Computed values

## Ba$_2$SnTiO$_6$ in P4/mmm, input structure in space group P4/mmm
HSE06 hybrid DFT results
calculated bandgap energy: 3.16 eV